crystal; space group; system; functional; result
MgPtAl; P4/nmm; -; DFT (r2SCAN); "total solar absorptance of a smooth, flat surface 24 %; localised surface plasmon Q factor (−ε1/ε2) for 800 nm light 1.32; optical reflectance for 800 nm light 82 %; luminous transmittance in daylight (10 nm film) 31 %; polarization contrast in reflectance at 800 nm 2 points; principal plasma energy ratio ħω_p,mid/ħω_p,max 1"
Li9Hg; P4/mmm; -; DFT (r2SCAN); "total solar absorptance of a smooth, flat surface 8 %; localised surface plasmon Q factor (−ε1/ε2) for 555 nm light 6.47; optical reflectance for 555 nm light 92 %; luminous transmittance in daylight (10 nm film) 63 %; polarization contrast in reflectance at 555 nm 1 points; principal plasma energy ratio ħω_p,mid/ħω_p,max 1"
BaNiP; P-6m2; -; DFT (r2SCAN); "total solar absorptance of a smooth, flat surface 49 %; localised surface plasmon Q factor (−ε1/ε2) for 633 nm light 0.15; optical reflectance for 633 nm light 56 %; luminous transmittance in daylight (10 nm film) 58 %; polarization contrast in reflectance at 633 nm 35 points"
BaMg2Pb2; I4/mmm; -; DFT (r2SCAN); "total solar absorptance of a smooth, flat surface 48 %; localised surface plasmon Q factor (−ε1/ε2) for 532 nm light 0.00; optical reflectance for 532 nm light 53 %; luminous transmittance in daylight (10 nm film) 24 %; polarization contrast in reflectance at 532 nm 11 points"
Ca2Pt2Cd; Immm, no. 71; -; r2SCAN+rVV10; "total solar absorptance of a smooth, flat surface 45 %; principal plasma energy ratio ħω_p,mid/ħω_p,max 0.90; ⟨σ_abs⟩/V over the 400–700 nm band for a small sphere in H₂O 20.8 μm² per μm³"
CsCl-type YCd; -; -; DFT (r2SCAN); "total solar absorptance of a smooth, flat surface 48 %; localised surface plasmon Q factor (−ε1/ε2) for 555 nm light 0.00; optical reflectance for 555 nm light 48 %; luminous transmittance in daylight (10 nm film) 29 %; polarization contrast in reflectance at 555 nm 0 points; principal plasma energy ratio ħω_p,mid/ħω_p,max 1"
Sc3AsS2; Immm, no. 71; -; DFT (r2SCAN); "total solar absorptance of a smooth, flat surface 48 %; luminous transmittance in daylight (200 nm film) 2 %"
BaHf2Se4; C2/m; -; r2SCAN+rVV10; "total solar absorptance of a smooth, flat surface 62 %; localised surface plasmon Q factor (−ε1/ε2) for 633 nm light 0.00; optical reflectance for 633 nm light 17 %; visible light transmittance of a 10 nm thick film 66 %"
HfWSi; Pnma, no. 62; -; DFT (r2SCAN); "total solar absorptance of a smooth, flat surface 45 %; localised surface plasmon Q factor (−ε1/ε2) for 633 nm light 0.00; optical reflectance for 633 nm light 51 %; polarization contrast in reflectance at 633 nm 2 points; principal plasma energy ratio ħω_p,mid/ħω_p,max 0.88"
In2SbTe; P4/mmm, no. 123; -; DFT (r2SCAN); "total solar absorptance of a smooth, flat surface 39 %; localised surface plasmon Q factor (−ε1/ε2) for 633 nm light 0.00; optical reflectance for 633 nm light 58 %; luminous transmittance in daylight (10 nm film) 14 %"
Nb2Ni; I4/mcm, no. 140; -; DFT (r2SCAN); "total solar absorptance of a smooth, flat surface 35 %; localised surface plasmon Q factor (−ε1/ε2) for 633 nm light 0.26; optical reflectance for 633 nm light 63 %; luminous transmittance in daylight (10 nm film) 18 %; polarization contrast in reflectance at 633 nm 5 points; average interband ε2 from 800 to 2500 nm 60.5"
LiMgGa; P3m1, no. 156; -; DFT (r2SCAN); "total solar absorptance of a smooth, flat surface 33 %; localised surface plasmon Q factor (−ε1/ε2) for 300 nm light 2.08; optical reflectance for 300 nm light 78 %; luminous transmittance in daylight (10 nm film) 17 %"
HfRe2; Fd-3m, no. 227; -; DFT (r2SCAN); "total solar absorptance of a smooth, flat surface 38 %; localised surface plasmon Q factor (−ε1/ε2) for 450 nm light 0.19; optical reflectance for 450 nm light 61 %; polarization contrast in reflectance at 450 nm 0 points"
BaNi2P2; I4/mmm; -; r2SCAN+rVV10; "total solar absorptance of a smooth, flat surface 46 %; localised surface plasmon Q factor (−ε1/ε2) for 633 nm light 0.15; optical reflectance for 633 nm light 39 %; luminous transmittance in daylight (10 nm film) 53 %; polarization contrast in reflectance at 633 nm 16 points; principal plasma energy ratio ħω_p,mid/ħω_p,max 1"
PbPo6Te2; R-3, no. 148; -; DFT (r2SCAN); "total solar absorptance of a smooth, flat surface 8 %; localised surface plasmon Q factor (−ε1/ε2) for 350 nm light 4.84; optical reflectance for 350 nm light 87 %; luminous transmittance in daylight (10 nm film) 28 %; polarization contrast in reflectance at 350 nm 3 points; principal plasma energy ratio ħω_p,mid/ħω_p,max 0.86"
Y4Ni2Zn3; P2/m, no. 10; -; DFT (r2SCAN); "total solar absorptance of a smooth, flat surface 40 %; localised surface plasmon Q factor (−ε1/ε2) for 633 nm light 0.20; optical reflectance for 633 nm light 54 %; luminous transmittance in daylight (10 nm film) 30 %; polarization contrast in reflectance at 633 nm 3 points; average interband ε2 from 800 to 2500 nm 38.1"
SrGa2Al2; I4/mmm, no. 139; -; DFT (r2SCAN); "total solar absorptance of a smooth, flat surface 42 %; localised surface plasmon Q factor (−ε1/ε2) for 250 nm light 1.47; optical reflectance for 250 nm light 70 %; luminous transmittance in daylight (10 nm film) 13 %; polarization contrast in reflectance at 250 nm 0 points"
YGa; Cmcm, no. 63; -; DFT (r2SCAN); "total solar absorptance of a smooth, flat surface 52 %; localised surface plasmon Q factor (−ε1/ε2) for 555 nm light 0.00; optical reflectance for 555 nm light 44 %; luminous transmittance in daylight (10 nm film) 35 %; polarization contrast in reflectance at 555 nm 26 points; principal plasma energy ratio ħω_p,mid/ħω_p,max 0.84"
Sn12As2P7; P-3m1, no. 164; -; DFT (r2SCAN); "total solar absorptance of a smooth, flat surface 32 %; localised surface plasmon Q factor (−ε1/ε2) for 633 nm light 0.36; optical reflectance for 633 nm light 73 %; luminous transmittance in daylight (10 nm film) 9 %; polarization contrast in reflectance at 633 nm 2 points; principal plasma energy ratio ħω_p,mid/ħω_p,max 1"
Zr4PdZn; I422; -; DFT (r2SCAN); "total solar absorptance of a smooth, flat surface 35 %; localised surface plasmon Q factor (−ε1/ε2) for 633 nm light 0.44; optical reflectance for 633 nm light 62 %; luminous transmittance in daylight (10 nm film) 25 %"
ThBi3Te; P4/nmm, no. 129; -; DFT (r2SCAN); "total solar absorptance of a smooth, flat surface 38 %; localised surface plasmon Q factor (−ε1/ε2) for 633 nm light 0.23; optical reflectance for 633 nm light 63 %; polarization contrast in reflectance at 633 nm 18 points"
VWP2; P6_3/mmc, no. 194; wavelength: 633, thickness: 10; DFT-PBEsol; "total solar absorptance of a smooth, flat surface 46 %; visible light transmittance of a 10 nm thick film 27 %; energy width of the hyperbolic regime 0.00 eV"
CaMgC3P; R-3m, no. 166; -; r2SCAN+rVV10; "total solar absorptance of a smooth, flat surface 62 %; localised surface plasmon Q factor (−ε1/ε2) for 633 nm light 0.00; optical reflectance for 633 nm light 19 %"
AuSb8; P-3m1, no. 164; -; DFT (r2SCAN); "total solar absorptance of a smooth, flat surface 21 %; localised surface plasmon Q factor (−ε1/ε2) for 633 nm light 1.04; optical reflectance for 633 nm light 82 %; luminous transmittance in daylight (10 nm film) 11 %; polarization contrast in reflectance at 633 nm 0 points; average interband ε2 from 800 to 2500 nm 84.6"
YPtGa; Pnma, no. 62; -; DFT (r2SCAN); "total solar absorptance of a smooth, flat surface 42 %; localised surface plasmon Q factor (−ε1/ε2) for 633 nm light 0.18; optical reflectance for 633 nm light 53 %; visible light transmittance of a 10 nm thick film 36 %"
BaBi2Sb; P4/mmm; -; r2SCAN+rVV10; "total solar absorptance of a smooth, flat surface 24 %; localised surface plasmon Q factor (−ε1/ε2) for 532 nm light 1.16; optical reflectance for 532 nm light 71 %; luminous transmittance in daylight (10 nm film) 30 %; polarization contrast in reflectance at 532 nm 3 points"
Pd6Pt9P2; R-3, no. 148; -; DFT (r2SCAN); "total solar absorptance of a smooth, flat surface 35 %; localised surface plasmon Q factor (−ε1/ε2) for 633 nm light 0.44; optical reflectance for 633 nm light 66 %; luminous transmittance in daylight (10 nm film) 22 %; polarization contrast in reflectance at 633 nm 1 points; principal plasma energy ratio ħω_p,mid/ħω_p,max 0.95"
CuAl2-type Mo2B; -; -; DFT (r2SCAN); "total solar absorptance of a smooth, flat surface 39 %; localised surface plasmon Q factor (−ε1/ε2) for 633 nm light 0.00; optical reflectance for 633 nm light 55 %; polarization contrast in reflectance at 633 nm 4 points; principal plasma energy ratio ħω_p,mid/ħω_p,max 0.88"
Na2Hg3PbBi4; P4/mmm, no. 123; -; r2SCAN+rVV10; "total solar absorptance of a smooth, flat surface 16 %; localised surface plasmon Q factor (−ε1/ε2) for 633 nm light 1.49; optical reflectance for 633 nm light 82 %; luminous transmittance in daylight (10 nm film) 26 %; polarization contrast in reflectance at 633 nm 12 points; principal plasma energy ratio ħω_p,mid/ħω_p,max 1"
LiNiSb; F-43m; -; DFT (r2SCAN); "total solar absorptance of a smooth, flat surface 29 %; localised surface plasmon Q factor (−ε1/ε2) for 633 nm light 1.22; optical reflectance for 633 nm light 69 %; luminous transmittance in daylight (10 nm film) 53 %; polarization contrast in reflectance at 633 nm 0 points; average interband ε2 from 800 to 2500 nm 14.3"
Ga3Al5; Cmmm, no. 65; -; DFT (r2SCAN); "total solar absorptance of a smooth, flat surface 8 %; localised surface plasmon Q factor (−ε1/ε2) for 633 nm light 2.64; optical reflectance for 633 nm light 92 %; luminous transmittance in daylight (10 nm film) 7 %; polarization contrast in reflectance at 633 nm 4 points; principal plasma energy ratio ħω_p,mid/ħω_p,max 0.98"
CaInGa; P6_3mc, no. 186; -; DFT (r2SCAN); "total solar absorptance of a smooth, flat surface 41 %; localised surface plasmon Q factor (−ε1/ε2) for 300 nm light 0.76; optical reflectance for 300 nm light 59 %; luminous transmittance in daylight (10 nm film) 9 %"